Calculated properties

compound & symmetry & case & functional & result \\
\hline
TiWCN & P3m1 & Zr-for-Ti substitution (Zr(Ti)), 25% Zr substitution & HSE & maximum spin magnetic moment on a single atom 0.791 Bohr magnetons \\
InGa2PAs2(11-20) slab & P3m1 & slab thickness = 6.1 Å & PW91 & VBM depth below vacuum 5.2 eV \\